Ti-Ta-Ni-Al compound TiTaNi2Al4 [Pmm2] by PBEsol (remark: without LO-TO splitting) → highest Γ-point phonon frequency 375 cm-1
Cs-K-Al-Pb compound CsKAl2Pb2 [P4mm] by HSE06 → theoretical bandgap 0.00 eV
Ca2Fe2Ge2C [C2/m] by HSE12s → N(E) within ~0.2 eV of EF 0.335 states/eV per atom
indium gallium aluminum antimonide In3Ga2AlSb6 [Pmm2] by r²SCAN+D3(BJ)-ATM → hole effective mass mh* harmonically averaged over directions 0.072 mₑ